Computed values

RuCl2(CO)3* dissociation to RuCl(CO)3* + Cl* on Si/Ru(0001) with 11.8 Si atoms/nm², 1.02 nm² surface supercell; RPBE//rev-vdW-DF2 (remark: the layer has a lower arrangement that the search missed; an earlier saddle may be higher); energy of the transition state relative to the gas-phase reactant: -1.90 eV; energy of the transition state less that on the clean surface, both relative to the gas: 0.78 eV